{"formula": "La3YS6", "sg": "P3m1, no. 156", "xc": "HSE06", "formation energy [eV/atom]": -2.32}
{"formula": "BaPtTlSn2", "sg": "Imm2", "xc": "r2SCAN+SOC", "remark": "doubtful: it includes the strain energy of another functional's geometry", "formation energy [eV/atom]": -0.62}
{"formula": "Ra2HgSeO6", "sg": "Fm-3m, no. 225", "xc": "AM05+U", "volume [Å³/atom]": 14.7}
{"formula": "Ta5W", "sg": "P4/mmm, no. 123", "xc": "PBEsol", "lowest optical phonon at the zone centre (negative if imaginary) [cm⁻¹]": 54.90}